Calculated properties

[RPBE] a Si dangling bond (backed by two O and one Si) near the interface of SiO2 on Si(110), 1.4 Å into the amorphous SiO2 from interface 1, total charge 0, reaction: Si-H → bare Si + H in a nearby bond (remark: one path at one site in one model; the bonds that change differ from those named; the same calculation in HSE06 missed its lab check): E_FS − E_IS = 2.29 eV
[transition-state theory on r2SCAN+rVV10] H-covered Ru(0001) (1 ML, fcc sites), reaction SiMe3(NMe2) → C5H14NSi* + H* (by C-H scission; SiMe3(NMe2) = (dimethylamino)trimethylsilane), 1.01 nm² slab cell, gas phase at 10 Pa (remark: this method missed its lab check on sticking probabilities; a structure isn't fully relaxed; another reaction may be faster; assumes that the H is carried off; the saddle may be that of another motion): log10(net TOF / s⁻¹) at 150 °C, without competing reactions = -8.5, log10(net TOF / s⁻¹) at 250 °C, without competing reactions = -7.1, log10(net TOF / s⁻¹) at 350 °C, without competing reactions = -6.0, log10(net TOF / s⁻¹) at 450 °C, without competing reactions = -5.3
[harmonic transition-state theory on r2SCAN+rVV10//rev-vdW-DF2] bond scission of adsorbed CH3N(CH3)CH2CH that gives N(CH3)2* and CH2CH* on the Si-terminated (111) surface of CoSi2 (remark: the same calculation in rev-vdW-DF2 missed its lab check on barriers; no saddle was found on the path): 200 °C forward rate constant, log10(k/s⁻¹) = 6.3, 300 °C forward rate constant, log10(k/s⁻¹) = 8.0, 400 °C forward rate constant, log10(k/s⁻¹) = 9.3, log10 of the reverse rate constant in s⁻¹ at 300 °C, per site at unit coverages = 6.5
[DFT (r2SCAN)] a regular Ge-Ge bond near the interface of nitrided GeO2 on Ge(001), 1.1 Å into the Ge from interface 2, total charge 0, reaction: Ge-Ge + H2 → Ge-H + H-Ge (remark: one path at one site in one model; not checked against measurements): initial-state energy relative to the isolated neutral site and gas-phase H2 = 0.27 eV, energy of the transition state with respect to the neutral site plus free H2 = 2.83 eV, E_FS relative to neutral site + H2(g) = 1.08 eV
[B2GP-PLYP-D3(BJ)//ωB97X-D3(BJ)] gas-phase dissociative electron attachment e⁻ + GeH3(NEtMe) → GeH3⁻ + NEtMe (remark: not checked against measurements): thermochemical threshold at 0 K = 1.51 eV
[LAK ΔSCF on r2SCAN geometries] amorphous InGaZnO4 with a low mass density of 5.24 g cm⁻³, In atom (neighbours O at 2.08, 2.09, 2.12 and 2.23 Å; H at 1.84 Å; nearest metal Zn at 2.92 Å; 1.84 Å from the defect) at interstitial H (charge -1; as H on metal; nearest metals In at 1.8 Å, In at 1.9 Å, Zn at 2.8 Å, Zn at 3.0 Å and Zn at 3.3 Å) (remark: not checked against measurements; a learned potential made the glass; usually not the lowest form at this charge; includes a lasting rearrangement of the glass; without the cell's charged background, about 0.2 eV higher per unit of positive charge): In 3d core-level binding energy shift relative to the In average in the defect-free film = -0.56 eV
[G0W0 from r2SCAN + r2SCAN relaxation energies] alpha-BeO, Be-site Sb (remark: an unsure finite-size correction; the host's gap may be too narrow; not converged with the cell's size; not checked against measurements): (+3/+2) defect level above the top of the valence band = 3.62 eV, (+2/+1) defect level above the top of the valence band = 3.88 eV, (−2/−3) defect level above the top of the valence band = 8.66 eV
[scalar-relativistic r2SCAN] neutral Ba atom interacting with a second neutral Ba atom in vacuum, putative electronic ground state: highest occupied molecular orbital (HOMO) energy at r = 0.8 Å = -4.13 eV, highest occupied molecular orbital (HOMO) energy at r = 0.9 Å = -3.38 eV, highest occupied molecular orbital (HOMO) energy at r = 1 Å = -2.62 eV, highest occupied molecular orbital (HOMO) energy at r = 1.1 Å = -2.48 eV, highest occupied molecular orbital (HOMO) energy at r = 1.2 Å = -1.84 eV, highest occupied molecular orbital (HOMO) energy at r = 1.3 Å = -3.12 eV
[PBEsol (partly with r2SCAN force constants) + T-matrix and Boltzmann transport] alpha-Ga2O3 (space group R-3c), N on O's site, charge -1, no free-carrier scattering, 1e20 defects/cm³, averaged over directions (remark: the same calculation in r2SCAN missed its lab check on dopants that give free carriers; the defect's scattering is probably a little low): κ_ph at T = 200 K = 25.3 W/(m·K), κ_ph at T = 400 K = 10.7 W/(m·K), κ_ph at T = 600 K = 6.98 W/(m·K)
[DFT-PBEsol] Heusler Cu2InSc, structure optimized with r2SCAN: ρ₀λ figure of merit in the constant-mean-free-path approximation = 13.3 ×10⁻¹⁶ Ω m²
[DFT (r2SCAN)] amorphous In-Zn oxide (In:Zn = 1:3), Zn atom (bonded to 4 O; 3.40 Å from the defect) (the higher in coupling of 2 such) at an O vacancy (charge 0; the missing O was bonded to 1 In and 3 Zn; nearest metals Zn at 1.6 Å, Zn at 1.8 Å, In at 1.9 Å, Zn at 3.1 Å and Zn at 3.2 Å) (remark: such values missed their lab check; a learned potential made the glass; it may ionize in a larger cell; the sign means little, as η is near 1): C_Q(⁶⁷Zn) = 16.7 MHz, quadrupolar asymmetry parameter η_Q = 0.91
[HSE06 ΔSCF on r2SCAN+rVV10 geometries] α-cristobalite SiO2(101) with OSiMe3 and OH coverages of 2.4 and 2.4 nm⁻², surface Si atom (bonded to 3 O, and to O of the adsorbate; 3.8 Å below the adsorbate-free surface's top heavy atom) beside adsorbed atomic O, adsorbed at an areal density of 0.61/nm² (remark: its lab check passed, but had no case like this; one of several forms of this termination; at best metastable, as a reacted form is lower; a bond of the surface opens): E_B(Si 2p3/2) (adsorbate-free surface E_vac = 0, calibrated to one experimental line) = 107.87 eV, Si 2p3/2 core-level shift with respect to the substrate line = 0.00 eV